crystal & symmetry & method & Curie–Weiss temperature [K] \\
\hline
Ca2CoScO6 & P21/c & r2SCAN+U & -1.6 \\